Calculated properties

| Crystal | System | Functional | Remark | ²⁷Al Fermi contact coupling A_iso [MHz] | Axial part b of the aluminum-27 hyperfine interaction (A∥ = A_iso + 2b) [MHz] |
|---|---|---|---|---|---|
| AlN (aluminum nitride) | Zr-Ge pair (ZrAl–GeAl), charge -1, spin 1/2, about Cs symmetry, nucleus: Al with 4 N at 1.87 to 1.90 Å, 3.01 Å from the atom with the most spin, mean of 2 alike | HSE06 | the isotropic part lacks core polarization | 6.85 | 0.90 |
| alpha-aluminum oxide | Ga-F pair (GaAl–FO), charge 0, spin 1/2, about C1 symmetry, nucleus: Al with 6 O at 1.82 to 1.99 Å, 3.62 Å from the atom with the most spin | PBEsol on HSE06 geometries | this charge is never the stable one; the isotropic part lacks core polarization | 16.5 | 0.76 |